Computed values

VMg<sub>2</sub>Cl<sub>6</sub> (C2/m) by r2SCAN+U+rVV10 => 4-phonon to total scattering rate ratio τ<sub>4ph</sub>⁻¹/τ<sub>tot</sub>⁻¹ for heat-carrying modes (phonon BTE, r2SCAN+U, 300 K) 9.0 %, thermal-conductivity-weighted median phonon mean free path Λ<sub>50</sub> at 300 K (Boltzmann transport, r2SCAN with Hubbard U) 19.5 nm
normal spinel Ga<sub>2</sub>CoO<sub>4</sub>, temperature: 300 by r2SCAN+U => 4-phonon to total scattering rate ratio τ<sub>4ph</sub>⁻¹/τ<sub>tot</sub>⁻¹ for heat-carrying modes (phonon BTE, r2SCAN+U, 300 K) 3.3 %, thermal-conductivity-weighted median phonon mean free path Λ<sub>50</sub> at 300 K (Boltzmann transport, r2SCAN with Hubbard U) 183.2 nm
rhodochrosite (MnCO3) (R-3c), temperature: 300 by r2SCAN+U => 4-phonon to total scattering rate ratio τ<sub>4ph</sub>⁻¹/τ<sub>tot</sub>⁻¹ for heat-carrying modes (phonon BTE, r2SCAN+U, 300 K) 10.4 %, thermal-conductivity-weighted median phonon mean free path Λ<sub>50</sub> at 300 K (Boltzmann transport, r2SCAN with Hubbard U) 14.6 nm
MoLaO<sub>3</sub> (Pnma), temperature: 300, grain: 50 by r2SCAN+U => 4-phonon to total scattering rate ratio τ<sub>4ph</sub>⁻¹/τ<sub>tot</sub>⁻¹ for heat-carrying modes (phonon BTE, r2SCAN+U, 300 K) 7.9 %, thermal-conductivity-weighted median phonon mean free path Λ<sub>50</sub> at 300 K (Boltzmann transport, r2SCAN with Hubbard U) 42.3 nm, normalised phonon thermal conductivity κ<sub>ph</sub>/κ<sub>ph</sub>,bulk at grain size d = 50 nm and T = 300 K (r2SCAN+U) 57.6 %
La3CuO6 (P2/m) by r2SCAN+U => 4-phonon to total scattering rate ratio τ<sub>4ph</sub>⁻¹/τ<sub>tot</sub>⁻¹ for heat-carrying modes (phonon BTE, r2SCAN+U, 300 K) 6.0 %
NbMnLaCaO<sub>6</sub> (P2<sub>1</sub>), temperature: 300 by r2SCAN+U => 4-phonon to total scattering rate ratio τ<sub>4ph</sub>⁻¹/τ<sub>tot</sub>⁻¹ for heat-carrying modes (phonon BTE, r2SCAN+U, 300 K) 8.3 %, thermal-conductivity-weighted median phonon mean free path Λ<sub>50</sub> at 300 K (Boltzmann transport, r2SCAN with Hubbard U) 35.7 nm
VScO<sub>3</sub> (Ibca), temperature: 300 by r2SCAN+U => 4-phonon to total scattering rate ratio τ<sub>4ph</sub>⁻¹/τ<sub>tot</sub>⁻¹ for heat-carrying modes (phonon BTE, r2SCAN+U, 300 K) 2.1 %, thermal-conductivity-weighted median phonon mean free path Λ<sub>50</sub> at 300 K (Boltzmann transport, r2SCAN with Hubbard U) 87.2 nm, increase in κ<sub>L</sub> for isotopically pure versus natural material at 300 K in r2SCAN+U 0.03 %
geikielite (TiMgO<sub>3</sub>) (R-3) by r2SCAN+U => 4-phonon to total scattering rate ratio τ<sub>4ph</sub>⁻¹/τ<sub>tot</sub>⁻¹ for heat-carrying modes (phonon BTE, r2SCAN+U, 300 K) 4.4 %
MoO<sub>5</sub>P (P4/n) by r2SCAN+U+rVV10 => 4-phonon to total scattering rate ratio τ<sub>4ph</sub>⁻¹/τ<sub>tot</sub>⁻¹ for heat-carrying modes (phonon BTE, r2SCAN+U, 300 K) 6.0 %, thermal-conductivity-weighted median phonon mean free path Λ<sub>50</sub> at 300 K (Boltzmann transport, r2SCAN with Hubbard U) 44.1 nm
ilmenite-type VCuO<sub>3</sub> (R-3) by r2SCAN+U => 4-phonon to total scattering rate ratio τ<sub>4ph</sub>⁻¹/τ<sub>tot</sub>⁻¹ for heat-carrying modes (phonon BTE, r2SCAN+U, 300 K) 19.8 %, increase in κ<sub>L</sub> for isotopically pure versus natural material at 300 K in r2SCAN+U 0.2 %
Cu<sub>6</sub>CaO<sub>8</sub> (Fm-3m), temperature: 300 by r2SCAN+U => 4-phonon to total scattering rate ratio τ<sub>4ph</sub>⁻¹/τ<sub>tot</sub>⁻¹ for heat-carrying modes (phonon BTE, r2SCAN+U, 300 K) 3.3 %, thermal-conductivity-weighted median phonon mean free path Λ<sub>50</sub> at 300 K (Boltzmann transport, r2SCAN with Hubbard U) 92.9 nm
sodalite-type Al<sub>6</sub>Ca<sub>4</sub>O<sub>13</sub> by r2SCAN+U => 4-phonon to total scattering rate ratio τ<sub>4ph</sub>⁻¹/τ<sub>tot</sub>⁻¹ for heat-carrying modes (phonon BTE, r2SCAN+U, 300 K) 7.0 %
MoVO<sub>5</sub> (P4/n) by r2SCAN+U+rVV10 => 4-phonon to total scattering rate ratio τ<sub>4ph</sub>⁻¹/τ<sub>tot</sub>⁻¹ for heat-carrying modes (phonon BTE, r2SCAN+U, 300 K) 7.7 %, thermal-conductivity-weighted median phonon mean free path Λ<sub>50</sub> at 300 K (Boltzmann transport, r2SCAN with Hubbard U) 28.1 nm, κ<sub>lat</sub> with 50 nm grains relative to the single crystal at 300 K from r2SCAN+U with van der Waals corrections 61.9 %